DFT results

| formula | space group | case | theory | static dielectric constant |
|---|---|---|---|---|
| cubic Rb2SiF6 | Fm-3m | -0.5% uniaxial strain along [001] | DFT (PBE) | 6 |